crystal; case; theory; remark; relative energy with respect to the bulk rutile phase (P42/mnm) [meV per cation]; parent-crystal energy referenced to the bulk P42/mnm rutile phase [meV per cation]
I41/amd TiO₂ (anatase) as a freestanding (100) slab 4 cation layers thick; clean slab; r2SCAN on r2SCAN+rVV10 geometries; "not checked against measurements; these methods wrongly put other TiO2 phases below rutile"; 365.1; -42.5